{"formula": "Mn2Fe3Ge", "sg": "I41/amd", "xc": "r²SCAN", "bulk elastic modulus [GPa]": 131}